{"compound": "Cs2SrTi2O6", "space_group": "I4/mmm", "method": "r2SCAN", "net magnetic moment μ [Bohr magnetons per atom]": 0.00}
{"compound": "NaAgAl2O4", "space_group": "P-3m1", "method": "r2SCAN+rVV10", "V/N [Å³/atom]": 10.1}
{"compound": "CaMgTe2", "space_group": "P-3m1", "method": "HSE06 with spin-orbit coupling where it matters, averaged at 300 K, over all directions", "HSE06 mean hole effective mass m_h* [m_e]": 0.57}
{"compound": "Ti12Ta8PdPt2Au9C16", "space_group": "P-3m1", "method": "r2SCAN", "V/N [Å³/atom]": 12.9}
{"compound": "(1 0 0)-oriented Li6YN3 surface", "space_group": "C2/m", "method": "r2SCAN", "surface energy γ [J/m²]": 0.38}
{"compound": "(0001)-oriented Pd2V5Mo2N6 surface", "space_group": "P3m1", "method": "the study of adsorption in HSE06+D4 (starting from r2SCAN+rVV10's structures)", "ΔE_ads of H (HSE06-D4) [eV]": -0.64}
{"compound": "Hg3Nb13N12", "space_group": "P-6m2", "method": "r2SCAN", "heat of formation [eV/atom]": -0.94}
{"compound": "Cs4NaSnWO3F9", "space_group": "Pm", "method": "r2SCAN", "net magnetic moment μ [Bohr magnetons per atom]": 0.00}
{"compound": "Hf5TaPd8", "space_group": "P4/mmm", "system": "C_i", "method": "r2SCAN", "interstitial carbon binding energy [eV]": 1.25, "change in cell volume induced by one extra carbon atom [Å³]": 4.1, "change in total magnetic moment of the cell on adding one C atom [Bohr magnetons]": 0.00}
{"compound": "InAlSe3", "space_group": "Cc", "method": "r2SCAN", "V/N [Å³/atom]": 27.4}
{"compound": "PrNi5", "space_group": "P6/mmm", "method": "r2SCAN", "shear elastic modulus [GPa]": 68, "Young's modulus [GPa]": 177}
{"compound": "SrAl2Te4", "space_group": "I422", "method": "r2SCAN+rVV10", "heat of formation [eV/atom]": -0.98}
{"compound": "PbBi", "space_group": "Cmcm", "method": "r2SCAN+rVV10", "energy per unit area required to peel a layer from the bulk [meV/Å²]": 35.2, "E_exf (no vdW term) [meV/Å²]": 17.3}
{"compound": "(1 1 0)-oriented In3GaP4 surface", "space_group": "P-4m2", "method": "r2SCAN+rVV10", "surface energy γ [J/m²]": 1.03}
{"compound": "Ta4SbSe", "space_group": "Cmmm", "method": "r2SCAN", "net magnetic moment μ [Bohr magnetons per atom]": 0.00}
{"compound": "(1 1 0)-oriented AgZn2AlTe4 surface", "space_group": "I-42m", "method": "r2SCAN", "surface energy γ [J/m²]": 0.33}
{"compound": "AcSBr", "space_group": "R-3m", "system": "(0001) surface", "method": "r2SCAN", "surface energy γ [J/m²]": 0.08}
{"compound": "Mn5Fe2", "space_group": "C2/m", "method": "r2SCAN", "largest atomic magnetic moment [Bohr magnetons]": 3.55, "magnetic polarization J [T]": 0.00, "magnitude of the spin polarisation P at the Fermi energy [%]": 0.00, "energy of the lowest non-ferromagnetic order relative to the ferromagnetic state [meV per magnetic atom]": -99.5}
{"compound": "GaAl3Te4", "space_group": "R-3m", "method": "HSE06+D3", "theoretical energy gap [eV]": 0.62}
{"compound": "Zn2Be8PoTe9", "space_group": "Cm", "method": "HSE06 with spin-orbit coupling", "HSE06 direct–fundamental gap difference including SOC [eV]": 0.13, "spin–orbit lowering of the HSE06 gap E_g [eV]": 0.34}
{"compound": "(1 2 0)-oriented Na2Ba3Ca5B6N12 surface", "space_group": "P2/m", "method": "r2SCAN", "remark": "may be polar", "surface energy γ [J/m²]": 1.11}
{"compound": "CsMo(SO4)2", "space_group": "P-3", "method": "r2SCAN+U", "remark": "the magnetic order is undecided", "largest atomic magnetic moment [Bohr magnetons]": 1.80, "magnetic polarization J [T]": 0.18, "energy of the lowest non-ferromagnetic order relative to the ferromagnetic state [meV per magnetic atom]": 0.0}
{"compound": "Na4CuSc2In3ZrS12", "space_group": "P2_1/m", "method": "r2SCAN+rVV10", "shear elastic modulus [GPa]": 33, "Young's modulus [GPa]": 84}
{"compound": "Lu3Sc2Ga3O12", "space_group": "Ia-3d", "method": "r2SCAN", "heat of formation [eV/atom]": -3.22}